r²SCAN with half a core hole predicts that an O atom (neighbours Zn at 1.91 Å (which has 4 O), Ga at 1.94 Å (5 O), In at 2.06 Å (5 O)) in amorphous InGaZnO4 of low density (5.53 g/cm³) (defect-free, quenched sample 1, 1 eV broadening, energy scale calibrated to ZnO's measured peak) (remark: not checked against measurements; a learned potential made the glass) has a peak cross-section of the O K-edge absorption (1st of 4 peaks) of 0.93 Mb, a peak cross-section of the O K-edge absorption (2nd of 4 peaks) of 1.05 Mb, a peak cross-section of the O K-edge absorption (3rd of 4 peaks) of 0.79 Mb and a peak cross-section of the O K-edge absorption (4th of 4 peaks) of 0.49 Mb.
r²SCAN with half a core hole predicts that an O atom (neighbours Ga at 1.82 Å (which has 4 O), Zn at 1.89 Å (3 O), In at 2.11 Å (6 O)) in amorphous In-Ga-Zn-O (In:Ga:Zn = 1:1:2) (defect-free, quenched sample 4, 1 eV broadening, energy scale calibrated to ZnO's measured peak) (remark: not checked against measurements; a learned potential made the glass) has a peak cross-section of the O K-edge absorption (1st of 3 peaks) of 0.90 Mb, a peak cross-section of the O K-edge absorption (2nd of 3 peaks) of 0.87 Mb and a peak cross-section of the O K-edge absorption (3rd of 3 peaks) of 0.95 Mb.